{"compound": "Si(100)-(2×1), with one Br on each dimer atom", "system": "one impact of a neutral 5 eV F atom, incident along the normal, on a line that passes 0.93 Å from Br 2.1 Å above the top and 0.70 Å from Si at the top, slab at 0 K, depths below the host's highest atom, negative above it", "method": "r2SCAN molecular dynamics", "remark": "one trajectory, not a mean", "depth of the projectile (at 48.7 fs) [Å]": -2.99, "depth of the projectile (at 58.9 fs) [Å]": -2.94, "depth of the projectile (at 79.7 fs) [Å]": -2.84, "depth of the projectile (at 96.3 fs) [Å]": -3.04, "depth of the projectile (at 110.6 fs) [Å]": -3.58, "depth of the projectile (at 138.8 fs) [Å]": -4.66}